DFT results

low-density amorphous InGaZnO₄ (5.53 g/cm³), Zn atom (bonded to 4 O; 3.63 Å from the defect) at an O vacancy holding one H (charge -1; as H on metal; the missing O was bonded to 1 Ga and 2 Zn; nearest metals Ga at 1.6 Å, Zn at 2.4 Å, Zn at 2.8 Å, Zn at 3.3 Å and Ga at 3.3 Å) | r2SCAN meta-GGA (remark: such values missed their lab check; a learned potential made the glass; metals trap two of the electrons, and in HSE06 such forms are almost never as stable as charge +1) | nuclear quadrupole coupling constant C_Q of ⁶⁷Zn 23.8 MHz | electric field gradient asymmetry parameter 0.81
amorphous In-Ga-Zn oxide (In:Ga:Zn = 1:3:6), Zn atom (bonded to 3 O; 2.91 Å from the defect) at interstitial H (charge -1; as a hydroxyl; nearest metals Zn at 2.4 Å, Zn at 2.5 Å, Ga at 2.8 Å, Ga at 2.9 Å and Zn at 2.9 Å) | HSE06 on r²SCAN geometries (remark: such values missed their lab check; a learned potential made the glass; it may ionize in a larger cell; metals trap two of the electrons, and in HSE06 such forms are almost never as stable as charge +1) | nuclear quadrupole coupling constant C_Q of ⁶⁷Zn 50.4 MHz
amorphous In-Ga-Zn-O (In:Ga:Zn = 1:1:2), Zn atom (bonded to 4 O; 2.60 Å from the defect) at an O vacancy holding one H (charge -1; as H on metal; the missing O was bonded to 1 In and 2 Zn; nearest metals Zn at 1.6 Å, Zn at 1.9 Å, In at 2.0 Å, Zn at 3.0 Å and Zn at 3.1 Å) | r2SCAN meta-GGA (remark: such values missed their lab check; a learned potential made the glass; it may ionize in a larger cell; metals trap two of the electrons, and in HSE06 such forms are almost never as stable as charge +1) | nuclear quadrupole coupling constant C_Q of ⁶⁷Zn 27.7 MHz | electric field gradient asymmetry parameter 0.13
amorphous In-Zn oxide (In:Zn = 1:2), Zn atom (bonded to 4 O at 1.91 to 2.02 Å) (the lower in coupling of 2 such), defect-free, quenched sample 1 | r2SCAN meta-GGA (remark: such values missed their lab check; a learned potential made the glass; the sign means little, as η is near 1) | nuclear quadrupole coupling constant C_Q of ⁶⁷Zn 17.1 MHz | electric field gradient asymmetry parameter 0.98
amorphous In-Ga-Zn oxide (In:Ga:Zn = 4:2:3), Zn atom (bonded to 5 O; 3.03 Å from the defect) at interstitial H (charge -1; as H on metal; nearest metals In at 2.0 Å, In at 2.0 Å, In at 2.3 Å, Zn at 3.0 Å and Zn at 3.0 Å) | HSE06 on r²SCAN geometries (remark: such values missed their lab check; a learned potential made the glass; usually not the lowest form at this charge; includes a lasting rearrangement of the glass; the sign means little, as η is near 1) | nuclear quadrupole coupling constant C_Q of ⁶⁷Zn -12.5 MHz
amorphous In-Zn-O with In:Zn = 1:1, Zn atom (bonded to 4 O; 3.80 Å from the defect) at an O vacancy (charge +2; the missing O was bonded to 2 In and 2 Zn; nearest metals Zn at 2.1 Å, In at 2.3 Å, In at 2.5 Å, Zn at 3.0 Å and Zn at 3.1 Å) | LAK on r²SCAN geometries (remark: such values missed their lab check; a learned potential made the glass) | nuclear quadrupole coupling constant C_Q of ⁶⁷Zn -8.7 MHz
amorphous In-Zn-O with In:Zn = 1:3, Zn atom (bonded to 4 O at 1.95 to 2.14 Å), defect-free, melt-quenched sample 1 | r²SCAN with semicore states (remark: such values missed their lab check; a learned potential made the glass) | nuclear quadrupole coupling constant C_Q of ⁶⁷Zn 21.1 MHz
amorphous In-Ga-Zn-O (In:Ga:Zn = 1:1:4), Zn atom (bonded to 4 O at 1.92 to 2.08 Å), defect-free, melt-quenched sample 4 | r²SCAN with semicore states (remark: such values missed their lab check; a learned potential made the glass) | nuclear quadrupole coupling constant C_Q of ⁶⁷Zn 21.0 MHz